- MgMnIn₄Se₃S₅ in Cm: r²SCAN largest local magnetic moment (spin contribution) 4.383 Bohr magnetons
- Fe5C2 in C2/c, (001) surface, 4.9 Å film: GGA-PBEsol magnetic moment per atom 1.36 μ_B/atom
- Y8InSn5 in I-4, neutral Y vacancy (site 1 of 2), 28-atom cell: GGA-PBEsol (remark: doubtful: the average over energy may be far from the value at the Fermi level itself, and can even change the other way) density of electronic states g(E) within roughly 0.4 eV on either side of the Fermi level 0.687 states/eV per atom
- gallium dibromide, thin film exposing the (001) face, thickness ≈ 10 Å, I substituted for the outermost Br: HSEsol calculated minimum direct band gap 3.646 eV